Computed values

When an As atom (bonded to 1 Ga at 2.48 Å, 1 In at 2.69 Å and 1 Al at 2.73 Å; 2.3 Å from the defect's centre; 0.8 Å into the In0.5Ga0.5As from the interface) at an As dangling bond (backed by one Al, one Ga and one In) with added OH (charge -1; spin moment 1 μB; 0.1 Å into the In0.5Ga0.5As from the interface) in a stack of Al2O3-covered, arsenic-terminated In0.5Ga0.5As(001) is calculated with HSE06 hybrid DFT (remark: one small model of the interface; the alloy is an ordered stand-in; the passivant doesn't stay bonded at the defect; the defect has rebonded away from its first site), the IAO atomic charge of arsenic in the electronic ground state is -0.25 e.